Calculated properties

| crystal | case | method | remark | in-plane IR intensity per cell (x + y) [km/mol] |
|---|---|---|---|---|
| α-cristobalite SiO2(101) with 4.9 single silanols per nm² | band of the O-H stretch of hydrogen-bonded OH bonded to Si (the highest in wavenumber of 3 such; one mode per cell) at the reacting site after the step O-H* + Si(nPr)(OMe)3 → O-Si(OMe)3* + C3H8, 1.6 nm² cell | DFT (PBEsol) | not checked against measurements; the product may have lower forms; rough, from few k-points | 710 |